rev-vdW-DF2 run on bare monoclinic HfO₂(-111) substrate, ordered monolayer of the thiol C6HF5S (R-SH → RS* + H*, R = pentafluorophenyl, H* on a surface anion) (remark: this kind of calculation missed its lab check) finished: packing density with the lowest energy per molecule (out of 2.29 and 3.44) = 2.29 molecules/nm²
rev-vdW-DF2 run on dissociation of adsorbed CCHCHCHCC into adsorbed CHCHCHC and C2 on the Al-terminated Al₃Ti(110) surface (remark: this method missed its lab check; the barrier may be too low, as DFT didn't follow the whole path) finished: activation barrier from the adsorbed reactant = 1.01 eV